DFT results

[ωB97X-D3(BJ)] gaseous Al(AsH3), name: (arsine)aluminium: zero-point vibrational energy (ZPVE) = 0.635 eV, lowest vibrational frequency in the harmonic approximation = 166 cm^-1, maximum harmonic wavenumber ν̃_max = 2302 cm^-1
[r2SCAN] wurtzite GaN with Sc on 33.3% of the cation sites, with the dopants confined to every second basal plane, stress-free, Ga32Sc16N48 cell, single domain (remark: not checked against measurements): elastic constant C11 = 286 GPa, elastic constant C12 = 127 GPa, elastic constant C13 = 117 GPa, elastic constant C33 = 261 GPa, elastic constant C44 = 68 GPa
[PBEsol] Ruddlesden-Popper Sr4Ti3O10, (001) film at 0% biaxial strain, space group Cmce, the ideal Ruddlesden-Popper cell's axes a ≤ b (remark: the same calculation in r2SCAN+rVV10 missed its lab check; r2SCAN+rVV10 missed a lab check of how strain shifts anatase's soft mode): a-axis soft-mode frequency = 40 cm^-1, frequency of the b-polarised soft phonon = 40 cm^-1, frequency of the soft mode polarized along c = 175 cm^-1, proportion of the ionic dielectric response along a arising from the soft phonon = 0.49, relative weight of the soft mode in the phonon part of the permittivity (E ∥ b) = 0.49, soft-mode fraction of the ionic dielectric constant along c = 0.32
[r²SCAN-D4//ωB97X-D3(BJ)] the gas-phase dissociative ionization e⁻ + SbMe → Sb⁺ + CH3 + 2 e⁻ (remark: not checked against measurements; an atom's spin-orbit lowering may be too small): Eth (thermochemical, 0 K) = 10.86 eV